First-principles data

gas-phase reaction ZnF2 + NH3 → ZnF(NH2) + HF | transition-state theory on ωB97M(2)//PBE0-D3(BJ) (remark: not checked against measurements; the saddle lies below the separated products; the reactants first form a complex; the barrier from the reactants' complex may be much higher) | log10 of the rate per molecule in s⁻¹ under 100 Pa of the co-reactant (200 °C): 3.6 | log10 of the rate per molecule in s⁻¹ under 100 Pa of the co-reactant (300 °C): 4.1 | log10 of the rate per molecule in s⁻¹ under 100 Pa of the co-reactant (400 °C): 4.0
gas-phase reaction Si5H12 + HF → Si(SiH3)3F + SiH4 | transition-state theory on PBE0-D3(BJ) (remark: not checked against measurements; the barrier from the reactants' complex may be much higher) | log10 of the rate per molecule in s⁻¹ under 100 Pa of the co-reactant (200 °C): -14.0 | log10 of the rate per molecule in s⁻¹ under 100 Pa of the co-reactant (300 °C): -10.8 | log10 of the rate per molecule in s⁻¹ under 100 Pa of the co-reactant (400 °C): -8.5
gas-phase reaction SnF4 + H2O → SnF3(OH) + HF | transition-state theory on CCSD(T)//PBE0-D3(BJ) (remark: not checked against measurements; the saddle lies below the separated products; the reactants first form a complex; the barrier from the reactants' complex may be much higher) | log10 of the rate per molecule in s⁻¹ under 100 Pa of the co-reactant (200 °C): 3.0 | log10 of the rate per molecule in s⁻¹ under 100 Pa of the co-reactant (300 °C): 3.0 | log10 of the rate per molecule in s⁻¹ under 100 Pa of the co-reactant (400 °C): 3.0
gas-phase reaction MoCpMe(CO)3 + SiH4 → MoCpH(CO)3 + SiH3Me | transition-state theory on ωB97M-V//PBE0-D3(BJ) (remark: not checked against measurements; oxidative addition wasn't searched) | log10 of the rate per molecule in s⁻¹ under 100 Pa of the co-reactant (200 °C): -19.7 | log10 of the rate per molecule in s⁻¹ under 100 Pa of the co-reactant (300 °C): -15.8 | log10 of the rate per molecule in s⁻¹ under 100 Pa of the co-reactant (400 °C): -13.1
gas-phase reaction MoOBr4 + NH3 → MoOBr3(NH2) + HBr | transition-state theory on PBE0-D3(BJ)//ωB97M-V (remark: not checked against measurements; the saddle lies below the separated products; the barrier from the reactants' complex may be much higher) | log10 of the rate per molecule in s⁻¹ under 100 Pa of the co-reactant (200 °C): -1.2 | log10 of the rate per molecule in s⁻¹ under 100 Pa of the co-reactant (300 °C): -0.6 | log10 of the rate per molecule in s⁻¹ under 100 Pa of the co-reactant (400 °C): -0.2
gas-phase reaction SiH4 + NH3 → SiH3(NH2) + H2 | transition-state theory on PBE0-D3(BJ) (remark: not checked against measurements; the barrier from the reactants' complex may be much higher) | log10 of the rate per molecule in s⁻¹ under 100 Pa of the co-reactant (200 °C): -13.8 | log10 of the rate per molecule in s⁻¹ under 100 Pa of the co-reactant (300 °C): -10.7 | log10 of the rate per molecule in s⁻¹ under 100 Pa of the co-reactant (400 °C): -8.5
the gas-phase reaction Sb(NMe2)3 + HF → SbF(NMe2)2 + HNMe2 | transition-state theory on CCSD(T)//PBE0-D3(BJ) (remark: not checked against measurements; the reactants first form a complex; the barrier from the reactants' complex may be much higher) | log10 of the rate per molecule in s⁻¹ under 100 Pa of the co-reactant (200 °C): 6.3 | log10 of the rate per molecule in s⁻¹ under 100 Pa of the co-reactant (300 °C): 5.6 | log10 of the rate per molecule in s⁻¹ under 100 Pa of the co-reactant (400 °C): 5.2
gas-phase reaction AsH2(tBu) + H2O → AsH2(OH) + isobutane | transition-state theory on ωB97M(2)//PBE0-D3(BJ) (remark: not checked against measurements; the barrier from the reactants' complex may be much higher) | log10 of the rate per molecule in s⁻¹ under 100 Pa of the co-reactant (200 °C): -27.6 | log10 of the rate per molecule in s⁻¹ under 100 Pa of the co-reactant (300 °C): -22.3 | log10 of the rate per molecule in s⁻¹ under 100 Pa of the co-reactant (400 °C): -18.6
gas-phase reaction W(OEt)6 + H2O → W(OH)(OEt)5 + EtOH | transition-state theory on PBE0-D3(BJ) (remark: not checked against measurements; the barrier from the reactants' complex may be much higher) | log10 of the rate per molecule in s⁻¹ under 100 Pa of the co-reactant (200 °C): -6.6 | log10 of the rate per molecule in s⁻¹ under 100 Pa of the co-reactant (300 °C): -5.2 | log10 of the rate per molecule in s⁻¹ under 100 Pa of the co-reactant (400 °C): -4.3
gas-phase reaction AlEt3 + H2O → AlEt2(OH) + C2H6 | transition-state theory on ωB97M(2)//PBE0-D3(BJ) (remark: not checked against measurements; the reactants first form a complex; the barrier from the reactants' complex may be much higher) | log10 of the rate per molecule in s⁻¹ under 100 Pa of the co-reactant (200 °C): 3.2 | log10 of the rate per molecule in s⁻¹ under 100 Pa of the co-reactant (300 °C): 3.0 | log10 of the rate per molecule in s⁻¹ under 100 Pa of the co-reactant (400 °C): 3.0
gas-phase reaction PH2(tBu) + NH3 → PH(tBu)(NH2) + H2 | transition-state theory on ωB97M-V//PBE0-D3(BJ) (remark: not checked against measurements; the barrier from the reactants' complex may be much higher) | log10 of the rate per molecule in s⁻¹ under 100 Pa of the co-reactant (200 °C): -25.5 | log10 of the rate per molecule in s⁻¹ under 100 Pa of the co-reactant (300 °C): -20.7 | log10 of the rate per molecule in s⁻¹ under 100 Pa of the co-reactant (400 °C): -17.3
gas-phase reaction Ge(dmamp)2 + HF → GeF(dmamp) + Hdmamp, dmamp: 1-dimethylamino-2-methyl-2-propoxo | transition-state theory on r2SCAN-D4//PBE0-D3(BJ) (remark: not checked against measurements; the reactants first form a complex; the barrier from the reactants' complex may be much higher) | log10 of the rate per molecule in s⁻¹ under 100 Pa of the co-reactant (200 °C): 3.3 | log10 of the rate per molecule in s⁻¹ under 100 Pa of the co-reactant (300 °C): 3.2 | log10 of the rate per molecule in s⁻¹ under 100 Pa of the co-reactant (400 °C): 3.0
gas-phase reaction NiF2 + H2 → NiHF + HF | transition-state theory on CCSD(T)//PBE0-D3(BJ) (remark: not checked against measurements; the program warned about an electronic state; oxidative addition wasn't searched) | log10 of the rate per molecule in s⁻¹ under 100 Pa of the co-reactant (200 °C): -3.0 | log10 of the rate per molecule in s⁻¹ under 100 Pa of the co-reactant (300 °C): -1.6 | log10 of the rate per molecule in s⁻¹ under 100 Pa of the co-reactant (400 °C): -0.6
gas-phase reaction Co(MeCp)2 + H2O → Co(MeCp)(OH) + MeCpH | transition-state theory on ωB97M(2)//PBE0-D3(BJ) (remark: not checked against measurements; the saddle lies below the separated products; far from the other functionals; a ground state's spin is unsure; the products need a change of spin; the barrier from the reactants' complex may be much higher) | log10 of the rate per molecule in s⁻¹ under 100 Pa of the co-reactant (200 °C): -15.7 | log10 of the rate per molecule in s⁻¹ under 100 Pa of the co-reactant (300 °C): -12.6 | log10 of the rate per molecule in s⁻¹ under 100 Pa of the co-reactant (400 °C): -10.3
gas-phase reaction Rh(MeCp)(CO)2 + NH3 → Rh(NH2)(CO)2 + MeCpH | transition-state theory on CCSD(T)//PBE0-D3(BJ) (remark: not checked against measurements; the saddle lies below the separated products; the barrier from the reactants' complex may be much higher) | log10 of the rate per molecule in s⁻¹ under 100 Pa of the co-reactant (200 °C): -12.3 | log10 of the rate per molecule in s⁻¹ under 100 Pa of the co-reactant (300 °C): -9.8 | log10 of the rate per molecule in s⁻¹ under 100 Pa of the co-reactant (400 °C): -8.0
gas-phase reaction SiH3(NSi2H6) + H2O → SiH2(NSi2H6)(OH) + H2, NSi2H6: disilylamido | transition-state theory on ωB97M(2)//PBE0-D3(BJ) (remark: not checked against measurements; the barrier from the reactants' complex may be much higher) | log10 of the rate per molecule in s⁻¹ under 100 Pa of the co-reactant (200 °C): -12.9 | log10 of the rate per molecule in s⁻¹ under 100 Pa of the co-reactant (300 °C): -10.3 | log10 of the rate per molecule in s⁻¹ under 100 Pa of the co-reactant (400 °C): -8.4